Computed values

r2SCAN+rVV10 predicts that a single Bi adatom on Cl-terminated Si(111) (one Cl per surface Si atom) (remark: the adatom is metastable, as it's lower once it enters or rearranges the surface) has a shortest interatomic distance to Cl at the equilibrium adsorption site (lowest in energy) of 3.87 Å, a height above the topmost atom of the clean surface at the most stable adsorption site of 3.19 Å, a Bader charge at the lowest-energy site of 0.06 e and an abs(m_s) of the adatom from Hirshfeld partitioning, lowest-energy adsorption site of 2.84 μB.